{"formula": "Bi2Al4O9(010) [Pbam] grown on germanium selenide (001) [Pnma]", "xc": "r2SCAN+rVV10", "work of separation [J/m^2]": 0.27, "shortest film–substrate distance [Å]": 2.05, "interface dipole [eV]": -1.25}